Calculations on LiMoO2 (space group R-3m) with r2SCAN+U yield a rigidity modulus of 36 GPa and an elastic modulus (E) of 98 GPa.
With r2SCAN, we obtain for orthorhombic GaRbO2 (space group Pbca) an average volume per atom of 16.2 Å3/atom.
Calculations on rhombohedral TlNb2C (space group R-3m) with r2SCAN yield a rigidity modulus of 74 GPa and an elastic modulus (E) of 191 GPa.
Calculations on rhombohedral GeSi9 (space group R3m) with HSE06+D3 yield a ΔHf of 0.01 eV per atom.
With r2SCAN+rVV10, we obtain for a (100)-oriented surface of tetragonal CuAgKSbS4 (space group I-4) an ionisation energy of 5.10 eV.
With r2SCAN, we obtain for a (011)-oriented surface of monoclinic Co2AcSi2 (space group P21/c) (treated as non-magnetic) a surface formation energy of 1.42 J m-2.
Calculations on orthorhombic GaLiRb2As2 (space group Ibam) with HSE06+D3 yield a ΔHf of -0.70 eV per atom.
With PBEsol, we obtain for inverse perovskite Ba3GeO (space group Pnma) a ρ of 5.58 g/cm³ and an energy relative to competing phases of -30 meV/atom.
Calculations on rhombohedral Al3InNi14Co26NdLiB12 (space group R3m) with r2SCAN yield a bulk modulus B of 216 GPa.
With HSE06, we obtain for diamond cubic Si (space group Fd-3m) a valence band complexity factor Nv*K* from HSE06 of 3.4, a smallest principal hole effective mass (HSE06) of 0.37 m0, a HSE06-calculated hole mass mh along the highest-mass direction of 0.37 m0, a HSE06 minimum direct VB1–VB2 splitting near the VBM of 0.00 eV, an assured hole Fermi surface complexity factor (HSE06) of 3.4 and an assured valence-band density of states effective mass at the HSE06 level of 0.85 m0.
Calculations on monoclinic Ti3K4S14 (space group C2/c) with r2SCAN+rVV10 yield an average volume per atom of 24.8 Å3/atom.
Calculations on a (111)-oriented surface of cubic In3Pt3Ge4 (space group Im-3m) with r2SCAN yield a WF of 4.20 eV.
With r2SCAN+rVV10, we obtain for a (0001)-oriented surface of rhombohedral Ba2K2O3 (space group R-3m) an ionization potential (semilocal DFT) of 1.28 eV and a semi-local DFT electron affinity (EA) of -1.55 eV.
Calculations on a (110)-oriented surface of orthorhombic AgCu3Ba2 (space group Imm2) with r2SCAN yield a surface formation energy of 0.61 J m-2.
Calculations on tetragonal Hf2Sc2N (space group P4/mmm) with r2SCAN (remark: the magnetic order is undecided) yield a magnetic moment of 0.00 Bohr magnetons per atom.
Calculations on tetragonal Ta5Ge4 (space group I4/m) with r2SCAN yield a magnetic moment of 0.00 Bohr magnetons per atom.